Calculated properties

At the r2SCAN level, monoclinic Pt3Ni2Co4 (C2/m) (remark: doubtful: the result may have an error that comes from the set-up or the analysis) shows a highest zone-centre vibration of the computed cell of 283.3 cm⁻¹. At the r2SCAN level, orthorhombic ordered CsBa0.5Sr0.5As0.5Sb0.5 (Pmm2) shows a highest zone-centre vibration of the computed cell of 136.0 cm⁻¹ and an energy of mixing from Cs2Sr2AsSb and Cs2Ba2AsSb in the P4mm structure of 10.54 meV/atom. At the SevenNet-l3i5 (machine-learned potential) level, tetragonal ScY2ZnN (P4/mmm) shows a highest zone-centre vibration of the computed cell of 423.7 cm⁻¹. At the r2SCAN level, CsAlSe2 (Ama2) shows a highest zone-centre vibration of the computed cell of 444.5 cm⁻¹.